| crystal | space group | case | theory | result |
|---|---|---|---|---|
| tetragonal SrCaSbI (110) surface | P4/mmm, #123 | thickness t = 13.2 Å | PBEsol | electron affinity 3.24 eV |
| CdTaVO6 | Cm | (010) surface, 7.4 Å film | PBEsol | surface energy 0.78 J/m2 |